Crystal; Space group; Case; Theory; Remark; Result
borophosphosilicate glass with three B and two P to 14 Si (modelled as Si28B6P4O75); -; one CH4 molecule, at one cell's lowest site, centred 2.91 Å from the nearest atom of the undisturbed glass, closest contact H to O 2.40 Å; rev-vdW-DF2 on r²SCAN+rVV10 geometries; "not checked against measurements; the glass is a bond-switching model"; binding energy of the dissolved species in the host (free gas as zero, negative if bound) -0.28 eV
amorphous SiO2 with one OH group to six Si (modelled as Si36O75H6); -; one N2 molecule, at one cell's lowest site, centred 3.21 Å from the nearest atom of the undisturbed glass, closest contact N to O 3.01 Å; PBE0-D3(BJ) on r²SCAN+rVV10 geometries; "not checked against measurements; the glass is a bond-switching model"; binding energy of the dissolved species in the host (free gas as zero, negative if bound) -0.29 eV
interstitially incorporated Ca in amorphous Ta2O5; -; charge +2, Fermi level at mid-gap, mean over cells' lowest sites; DD-PBE0 on r²SCAN geometries; "not checked against measurements; a learned potential made the glass"; solution energy relative to a free calcium atom -7.95 eV
HfSiO4 in non-crystalline form; -; one He atom, at one cell's lowest site, centred 3.15 Å from the nearest atom of the undisturbed glass, closest contact He to O 3.15 Å; r²SCAN+rVV10; "not checked against measurements; a learned potential made the glass"; "binding energy of the dissolved species in the host (free gas as zero, negative if bound) -0.05 eV; ZPE correction to the solution energy 0.01 eV"
interstitial Ru atom in a-SiC:H with 42% H; -; charge +2, Fermi level at mid-gap, mean over cells' lowest sites; r²SCAN+rVV10 on r²SCAN geometries; "not checked against measurements; the glass is a bond-switching model"; "solution energy referenced to bulk Ru 4.10 eV; solution energy relative to a free ruthenium atom -2.57 eV"
interstitially incorporated Cd in amorphous SiO2; -; charge +2, Fermi level at mid-gap, mean over cells' lowest sites; DD-PBE0 on r²SCAN geometries; "not checked against measurements; a learned potential made the glass"; solution energy relative to a free cadmium atom 0.77 eV
interstitially incorporated Al in amorphous CaMgSi2O6; -; charge +2, Fermi level at mid-gap, mean over cells' lowest sites; DD-PBE0 on r²SCAN geometries; "not checked against measurements; a learned potential made the glass; charge or spin leaves the guest in some cells"; solution energy relative to a free aluminum atom -5.15 eV
interstitially incorporated Sn in amorphous Ti42Si8N50; -; relaxed from the largest voids, mean over sites; DFT (r2SCAN); "not checked against measurements; a learned potential made the glass; the glass settled further at some sites"; solution energy referenced to bulk Sn 0.81 eV
extra ruthenium atom in porous organosilicate glass (SiCOH) with a 2:3 methyl-to-Si ratio; -; charge +1, Fermi level at mid-gap, mean over cells' lowest sites; DFT (r2SCAN); "not checked against measurements; the glass is a bond-switching model"; "solution energy referenced to bulk Ru 5.00 eV; solution energy relative to a free ruthenium atom -1.27 eV"
scandium trialuminide; #221; P at an interstitial site (P_i), most stable site, P next to 5 Al and 4 Sc, host Al displaced off the lattice sites, P taken from PH3 with release of H2; RPBE on rescaled r²SCAN geometries; not checked against measurements; "solution energy E_sol excluding zero-point energy 1.96 eV; ΔE_sol (with r2SCAN ZPE correction) 1.78 eV"
interstitially incorporated Y in amorphous W2N; -; relaxed from the largest voids, mean over sites; RPBE on r²SCAN geometries; "not checked against measurements; a learned potential made the glass; the glass settled further at some sites"; solution energy referenced to bulk Y -1.29 eV
H-free amorphous silicon oxycarbide with 9 at.% C (Si42C10O64 model); -; one HCl molecule, at one cell's lowest site, centred 2.96 Å from the nearest atom of the undisturbed glass, closest contact H to O 1.70 Å; rev-vdW-DF2 on r²SCAN+rVV10 geometries; "not checked against measurements; the glass is a bond-switching model; for the intact gas, which may also react with the glass"; binding energy of the dissolved species in the host (free gas as zero, negative if bound) -0.51 eV
ruthenium metal; #194; one phosphorus atom captured by a single vacancy, P next to 12 Ru, including the vacancy's formation, P taken from P2 gas; r²SCAN+rVV10 on rescaled r²SCAN geometries; not checked against measurements; "solution energy E_sol excluding zero-point energy -0.81 eV; ΔE_sol (with r2SCAN ZPE correction) -0.81 eV"
molybdenum monocarbide; #187; Ru atom occupying a Mo lattice site (Ru_Mo); DFT (r2SCAN); not checked against measurements; Ru impurity formation energy, referenced to bulk Ru and bulk Mo 0.97 eV
cobalt disilicide; #225; Ta atom occupying a Si lattice site (Ta_Si); PBEsol on r²SCAN geometries; not checked against measurements; Ta impurity formation energy, referenced to bulk Ta and bulk Si 0.76 eV
fluorosilicate glass (SiOF) with 7% F (modelled as Si36F8O68); -; one Cl2 molecule, at one cell's lowest site, centred 3.38 Å from the nearest atom of the undisturbed glass, closest contact Cl to F 2.82 Å; rev-vdW-DF2 on r²SCAN+rVV10 geometries; "not checked against measurements; the glass is a bond-switching model"; binding energy of the dissolved species in the host (free gas as zero, negative if bound) -0.52 eV
tungsten carbide; #187; Mn atom occupying a W lattice site (Mn_W), rich limits set by the pure elements or spontaneous vacancies, ignoring other compounds; RPBE on r²SCAN geometries; not checked against measurements; "heat of solution of bulk manganese at the W-rich limit 1.10 eV; heat of solution of bulk manganese at the C-rich limit 0.70 eV"
an extra Y atom in organosilicate glass (SiCOH) with two methyl groups to three Si; -; charge 0, mean over cells' lowest sites; PBEsol on r²SCAN geometries; "not checked against measurements; the glass is a bond-switching model"; "solution energy referenced to bulk Y 1.13 eV; solution energy relative to a free yttrium atom -3.48 eV"
a-SiO2 of ordinary density, built by bond switching, containing one interstitial Na atom; -; charge +1, Fermi level at mid-gap, mean over cells' lowest sites; DFT (r2SCAN); "not checked against measurements; the glass is a bond-switching model"; "solution energy referenced to bulk Na -1.81 eV; solution energy relative to a free sodium atom -2.89 eV"
interstitially incorporated Rh in amorphous Ru37Ta37N26; -; relaxed from the largest voids, mean over sites; RPBE on r²SCAN geometries; "not checked against measurements; a learned potential made the glass"; solution energy referenced to bulk Rh 0.70 eV
Nb4N3; #139; W atom occupying a Nb lattice site (W_Nb), the lowest of the inequivalent sites, rich limits set by the pure elements or spontaneous vacancies, ignoring other compounds; DFT (r2SCAN); not checked against measurements; "heat of solution of bulk tungsten at the Nb-rich limit 1.40 eV; heat of solution of bulk tungsten at the N-rich limit -0.23 eV"
SiO2 in non-crystalline form; -; one Ne atom, at one cell's lowest site, centred 3.07 Å from the nearest atom of the undisturbed glass, closest contact Ne to O 3.09 Å; rev-vdW-DF2 on r²SCAN+rVV10 geometries; "not checked against measurements; a learned potential made the glass"; binding energy of the dissolved species in the host (free gas as zero, negative if bound) -0.10 eV
V2N; P-31m; W on V's site; PBEsol on r²SCAN geometries; not checked against measurements; W impurity formation energy, referenced to bulk W and bulk V 1.28 eV
interstitially incorporated Al in amorphous Y2O3; -; charge +1, Fermi level at mid-gap, mean over cells' lowest sites; DD-PBE0 on r²SCAN geometries; "not checked against measurements; a learned potential made the glass; charge or spin leaves the guest in some cells; the glass settled further in some cells"; solution energy relative to a free aluminum atom -4.67 eV